Computed values

compound, space group, system, method, remark, substitution energy E_sub [eV]
WMn4Al, No. 216, "rhenium-for-manganese substitution (Re_Mn), site fraction 1/16", DFT (PBEsol), -, 0.67
SiO2, No. 182, "chromium-for-silicon substitution (Cr_Si), site fraction 1/12", r2SCAN+rVV10, -, 3.89
Tl2ZnSnSe4, No. 121, "bismuth-for-zinc substitution (Bi_Zn), site fraction 1/4", OFR2, doubtful: it includes the strain energy of another functional's geometry, 1.82
HfNi2Si2, I4/mmm, "Ca substituting for Hf, 1 in 5", DFT (PBEsol), -, 0.90